DFT results

AsP3 (R-3m, rhombohedral) by rev-vdW-DF2 -> mean atomic volume 18.2 A^3/atom
t-ZrO2, (100) surface, slab thickness = 7.2 Å by HSE06@PBE -> conduction band minimum below the vacuum level 1.71 eV [experiment: ZrO2 (phase not stated): electron affinity 2.5 eV]
Sn2GeSe6, sheet by DFT-PBEsol -> conduction band minimum below the vacuum level 5.45 eV
TiBr3Cl (P2, monoclinic) by PBE+D3(BJ) -> mean atomic volume 28.3 A^3/atom
FeNi2 (Pmmm, orthorhombic) by EAM (force field) (remark: without LO-TO splitting) -> highest phonon wavenumber at q = 0 (without LO–TO splitting) 457 cm^-1
Zr2SnGeO8 (I-42m, tetragonal) by DFT-PBEsol -> conduction-band effective mass 0.43 mₑ
2H-GaSb, (10-10) surface, slab thickness = 3.7 Å by DFT-PBEsol -> E_surf 0.43 J m⁻²
Pd2Co3NiO6 (C2/m, monoclinic), (100) surface, slab thickness = 21.4 Å by PET-OMat-S (machine-learned potential) -> E_surf 0.92 J m⁻²